Computed values

InB<sub>3</sub>N<sub>3</sub>Sb in Pmm2, #25 / vdW-DF-C09 / volume: 18.7 Å³/atom
NaAgClBr in R3m, #160 / PET-OMat-S (machine-learned potential) / shear modulus (Hill average): 4.61 GPa / Young's modulus (Hill average): 13.11 GPa / elastic constant C11: 38.41 GPa / elastic constant C12: 25.48 GPa / elastic constant C13: 20.32 GPa / elastic constant C33: 38.43 GPa
Ca<sub>2</sub>BiTaO<sub>6</sub> in I4/m, #87 / LDA / calculated smallest direct gap: 2.460 eV
Mg2STe in R-3m / PET-OMat-S (machine-learned potential) / volume: 22.1 Å³/atom
BiSbSTe<sub>2</sub> in R3m, #160 / LDA (remark: doubtful: the gap is so narrow that the bands may be inverted) / mean electron mass: 0.48 m_e
SiGe in R-3m, #166 / PBE / volume: 22.1 Å³/atom
ZrSiO4 in P21 / PW91 / hole mass (harmonic mean over directions): 1.742 m_e
GeSb<sub>2</sub>S<sub>2</sub>Te<sub>2</sub> in R3m, #160 / rVV10 / lattice constant a: 4.140 Å / lattice constant c: 40.03 Å / density: 5.328 g/cm³ / mean distance to the nearest neighbour: 2.867 Å / shortest distance from Sb to its first shell of neighbours: 2.921 Å / longest distance from Sb to its first shell of neighbours: 3.021 Å
Ga<sub>2</sub>PAs in P3m1, #156, (0001) plane strained biaxially by +2.4%, remaining dimensions unchanged / GW (G0W0 from PBE) / calculated band gap: 1.02 eV; vs observed: unstrained GaP0.5As0.5 (alloy, F-43m): band gap = 2.05 eV
CdMgTe<sub>2</sub> in P3m1, #156 / RPBE / energy of formation: -0.71 eV/atom
Zn5SSe4 in I-4m2 / WC / energy of formation: -0.62 eV/atom
Zn<sub>2</sub>NBr, nanosheet, biaxial in-plane strain ε = -1% / PBE / energy relative to the unstrained cell: 2.133 meV/atom / mean in-plane stress, positive in tension: -1.254 N/m